Calculated properties

compound, space group, method, remark, result
MgHgCd₂S₄ (magnesium mercury cadmium sulfide), "I4̄2m, #121", r2SCAN, signs depend on the cell's orientation, SHG coefficient d14 17.4 pm/V
Ba3Ir2H12, P-3m1, r2SCAN, -, "single-axis rms displacement u_rms (Ba, 0 K) 0.042 Å; single-axis rms displacement u_rms (Ir, 0 K) 0.036 Å; single-axis rms displacement u_rms (H, 0 K) 0.143 Å"